DFT results

Compound  System  Theory  Remark  Result
a-GaZnO (Ga:Zn = 1:2)  O atom (neighbours Ga at 1.84 Å (which has 4 O), Ga at 1.88 Å (4 O), Zn at 1.95 Å (4 O)), defect-free, quenched sample 4, 1 eV broadening, energy scale calibrated to ZnO's measured peak  r2SCAN with half a core hole  not checked against measurements; a learned potential made the glass  O K-edge XAS cross section at the maximum of the sole peak 1.41 Mb
a-InGaO (In:Ga = 1:2)  O atom (neighbours Ga at 1.77 Å (which has 4 O), In at 2.13 Å (4 O), In at 2.14 Å (6 O); 2.95 Å from the defect) at an O vacancy (charge 0; the missing O was bonded to 3 Ga; nearest metals Ga at 1.5 Å, In at 2.2 Å, Ga at 2.8 Å, Ga at 2.9 Å and Ga at 3.4 Å), 1 eV broadening, energy scale calibrated to ZnO's measured peak  r2SCAN with a full core hole  not checked against measurements; a learned potential made the glass  O K-edge XANES peak height (absolute cross section, peak 1 of 2) 0.97 Mb; O K-edge absorption cross section at the 2nd of 2 peaks 0.88 Mb
amorphous InGaZnO4 of low density (4.75 g/cm³)  O atom (neighbours Ga at 1.83 Å (which has 4 O), Zn at 1.90 Å (3 O), In at 2.10 Å (5 O); 2.88 Å from the defect) at an O vacancy (charge +2; the missing O was bonded to 2 Ga and 1 Zn; nearest metals Ga at 2.5 Å, Ga at 2.9 Å, Zn at 3.0 Å, Ga at 3.6 Å and In at 3.8 Å), 1 eV broadening, energy scale calibrated to ZnO's measured peak  LAK with a full core hole on r2SCAN geometries  not checked against measurements; a learned potential made the glass  O K-edge XANES peak height (absolute cross section, peak 1 of 4) 1.43 Mb; O K-edge absorption cross section at the 2nd of 4 peaks 0.58 Mb; σ_abs at the 3rd of 4 O K-edge peaks 0.41 Mb; photoabsorption cross-section σ at O K-edge peak 4 of 4 0.39 Mb
a-InGaO (In:Ga = 2:1)  O atom (neighbours Ga at 1.86 Å (which has 4 O), Ga at 2.08 Å (4 O), In at 2.13 Å (5 O), In at 2.47 Å (6 O); 2.46 Å from the defect) at an O vacancy (charge 0; the missing O was bonded to 1 In and 2 Ga; nearest metals In at 1.8 Å, Ga at 1.8 Å, Ga at 2.7 Å, Ga at 3.0 Å and In at 3.6 Å), 1 eV broadening, energy scale calibrated to ZnO's measured peak  LAK with a full core hole on r2SCAN geometries  not checked against measurements; a learned potential made the glass; the structure isn't a minimum in HSE06; it may ionize in a larger cell  O K-edge XANES peak height (absolute cross section, peak 1 of 3) 0.95 Mb; O K-edge absorption cross section at the 2nd of 3 peaks 0.77 Mb; σ_abs at the 3rd of 3 O K-edge peaks 0.80 Mb
amorphous oxide with a metal composition of In:Ga:Zn = 2:1:3  O atom (neighbours Ga at 1.82 Å (which has 4 O), Zn at 1.95 Å (5 O), Zn at 2.06 Å (4 O), In at 2.14 Å (6 O)), defect-free, quenched sample 5, 1 eV broadening, energy scale calibrated to ZnO's measured peak  r2SCAN with a full core hole  not checked against measurements; a learned potential made the glass  O K-edge XANES peak height (absolute cross section, peak 1 of 3) 0.93 Mb; O K-edge absorption cross section at the 2nd of 3 peaks 0.96 Mb; σ_abs at the 3rd of 3 O K-edge peaks 0.54 Mb
amorphous In-Zn oxide (In:Zn = 1:5)  O atom (neighbours Zn at 1.88 Å (which has 4 O), Zn at 1.94 Å (5 O), Zn at 1.98 Å (4 O), Zn at 2.01 Å (4 O)), defect-free, quenched sample 4, 1 eV broadening, energy scale calibrated to ZnO's measured peak  r2SCAN with half a core hole  not checked against measurements; a learned potential made the glass  O K-edge XANES peak height (absolute cross section, peak 1 of 4) 0.79 Mb; O K-edge absorption cross section at the 2nd of 4 peaks 1.10 Mb; σ_abs at the 3rd of 4 O K-edge peaks 0.96 Mb; photoabsorption cross-section σ at O K-edge peak 4 of 4 0.49 Mb
a-GaZnO (Ga:Zn = 5:1)  O atom (of a hydroxyl; neighbours Ga at 1.85 Å (which has 4 O), Zn at 2.01 Å (5 O); H at 0.966 Å; 0.97 Å from the defect) at interstitial H (charge +1; as a hydroxyl; nearest metals Ga at 2.5 Å, Zn at 2.6 Å, Ga at 2.8 Å, Ga at 3.4 Å and Zn at 3.5 Å), 1 eV broadening, energy scale calibrated to ZnO's measured peak  r2SCAN with half a core hole  not checked against measurements; a learned potential made the glass; includes a lasting rearrangement of the glass  O K-edge XANES peak height (absolute cross section, peak 1 of 4) 1.27 Mb; O K-edge absorption cross section at the 2nd of 4 peaks 1.08 Mb; σ_abs at the 3rd of 4 O K-edge peaks 0.69 Mb; photoabsorption cross-section σ at O K-edge peak 4 of 4 0.59 Mb
amorphous In-Zn oxide (In:Zn = 5:1)  O atom (neighbours In at 2.14 Å (which has 5 O), In at 2.18 Å (6 O), In at 2.18 Å (6 O), In at 2.37 Å (6 O); 3.35 Å from the defect) at an O vacancy (charge +2; the missing O was bonded to 2 In and 1 Zn; nearest metals Zn at 2.1 Å, In at 2.5 Å, In at 2.5 Å, Zn at 2.6 Å and In at 3.4 Å), 1 eV broadening, energy scale calibrated to ZnO's measured peak  r2SCAN with half a core hole  not checked against measurements; a learned potential made the glass  O K-edge XANES peak height (absolute cross section, peak 1 of 3) 1.04 Mb; O K-edge absorption cross section at the 2nd of 3 peaks 0.89 Mb; σ_abs at the 3rd of 3 O K-edge peaks 0.40 Mb